Compound & Symmetry & System & Method & Remark & Result \\
\hline
surface formed by adsorbing HF on bare rutile GeO$_2$(110) at an areal density of 1.9 nm⁻² & - & reaction HF(g) → HF(surface, split or whole), surface area of 1.07 nm² per cell & r2SCAN+rVV10 & not checked against measurements; sensitive to the slab's thickness & cumulative average reaction energy up to this coverage, starting from zero -1.94 eV; mean ΔE$_{rxn}$ from 0.9 nm⁻² up to this coverage -1.94 eV \\
MgO & Fm-3m & Ge on Mg's site, net spin 1 μB at charge +1 and 0 μB at charge 0 & HISS & one charge is never the lowest (negative U); such barriers missed their lab check, and real ones can be far lower & classical e⁻ capture barrier (CCD curve crossing, q$_{initial}$ = +1) 0.41 eV; Marcus electron-capture barrier, q = +1 0.44 eV; classical barrier to hole trapping by the defect in charge state 0, from configuration-coordinate curves 1.51 eV; nonradiative hole capture barrier in the Marcus approximation, charge state 0 before capture 0.96 eV \\
ZnSe & - & Zn monovacancy, μ$_{tot}$(q = -1) = 1 μB, μ$_{tot}$(q = -2) = 0 μB & HSE06 & from an extrapolated curve; such values missed their lab check & ΔE$_{rel}$ at q = -1, initial geometry q = -2 0.21 eV; Huang–Rhys factor on the q = -1 potential energy surface, starting from the q = -2 structure 16 \\
SnF$_4$(001) surface & - & ligand transfer F* + TiCl4 → Cl* + TiFCl3, which hands Cl to a top Sn atom (originally bonded to 6 F; already with 1 Cl in place of as many F), surface area of 1.65 nm² per cell & rev-vdW-DF2//r2SCAN+rVV10 & not checked against measurements & ΔE$_{ads}$ before reaction (negative if bound) -0.24 eV; energy of the adsorbed product state with respect to the separated reactants 0.04 eV; reaction energy from the separated reactants to the separated products, in the surface's lowest form found 0.33 eV \\